Calculated properties

* MnCoRuSn (Pmmm): DFT (PBEsol) (remark: without LO-TO splitting) highest phonon wavenumber at q = 0 (without LO–TO splitting) 279 1/cm
* CaCd3F4Cl4 (Pm): SevenNet-0+D3(BJ) (machine-learned potential) enthalpy of formation -2.1 eV per atom
* Ga5PAs4 (I-4m2), -1.6% biaxial strain in the (001) plane: DFT (PBEsol) mean atomic volume 22 A^3/atom
* Ce4Mn4Si3Ge (I4mm): DFT (PBEsol) density 7.183 g/cm3, average nearest-neighbor distance ⟨d_NN⟩ 2.518 Å, cell parameter a 5.819 Å, lattice constant c 12.80 Å, mean Si–neighbor distance (4 nearest neighbors) 2.357 Å, mean Ge–neighbor distance (4 nearest neighbors) 2.421 Å